An H atom (of a hydroxyl; nearest O at 0.964 and 2.44 Å; its O has Ga at 2.12 Å (which has 5 O), In at 2.23 Å (6 O), In at 2.27 Å (5 O)) at interstitial H (charge +1; as a hydroxyl; nearest metals In at 2.6 Å, Ga at 2.6 Å, In at 3.0 Å, Ga at 3.0 Å and Zn at 3.5 Å) in amorphous InGaZnO4 with a low mass density of 5.53 g cm⁻³ was studied in HSE06 on r2SCAN geometries (remark: such values missed their lab check, which had only other elements; a learned potential made the glass; includes a lasting rearrangement of the glass), where its quadrupolar coupling C_Q(²H) equals 0.310 MHz and its electric field gradient asymmetry parameter equals 0.03.